Simulation summary

CaGeBr₄ in #12
functional: HSE06
calculated energy band gap: 3.4 eV

ZrTaC₂ in #166
functional: MACE-MPA-0 (machine-learned potential)
average volume per atom: 12 Å^3/atom

Sr₄GeS₅ in #79, at 1 GPa
functional: HSE06
ΔV/V0: -1.985 %

Pt₂CuAl₃ in #164
functional: r2SCAN
electron-phonon resistivity at 300 K: 12 μΩ·cm

W4Rh in R-3m, on the lattice of Nb4Rh
functional: PBEsol
remark: doubtful
phonon-limited basal-plane resistivity at 300 K: 103.2 μΩ·cm
phonon contribution to the c-axis resistivity at 300 K: 69.05 μΩ·cm
total EPC strength λ: 1.776
electron MFP at 300 K: 1.091 nm

TiNb₅ in #65, at 7.5 GPa
functional: r2SCAN
a: 4.579 Å
b lattice parameter: 13.75 Å
c-axis length: 3.258 Å
ρ_calc: 8.293 g/cm³
mean nearest-neighbour distance: 2.790 Å

CdI₂Cl in #5
functional: HSE06
hole effective mass mh* harmonically averaged over directions: 1.032 mₑ
VRH shear modulus G: 1.78 GPa
modulus of elasticity (Hill average): 4.42 GPa
maximum phonon frequency at Γ (simulation cell): 237.1 cm-1
Hill-averaged Poisson ratio: 0.243
polycrystalline P-wave velocity: 1.207 km s⁻¹

In₃PSb₂ in #44
functional: AM05
VRH shear modulus G: 23.96 GPa
modulus of elasticity (Hill average): 61.36 GPa
Hill-averaged Poisson ratio: 0.281
calculated Vickers hardness (empirical relation): 3.618 GPa
polycrystalline P-wave velocity: 3.803 km s⁻¹
aggregate shear-wave velocity VS: 2.100 km s⁻¹